formula & system & functional & remark & nuclear quadrupole coupling constant C_Q of ⁷¹Ga [MHz] \\
\hline
glassy InGaZnO$_{4}$ & Ga atom (bonded to 6 O; 3.92 Å from the defect) at an O vacancy (charge 0; the missing O was bonded to 3 In and 1 Ga; nearest metals In at 1.7 Å, In at 2.2 Å, Ga at 2.2 Å, In at 2.3 Å and Ga at 3.5 Å) & HSE06 on r2SCAN geometries & such values missed their lab check; a learned potential made the glass; it may ionize in a larger cell & 15.2 \\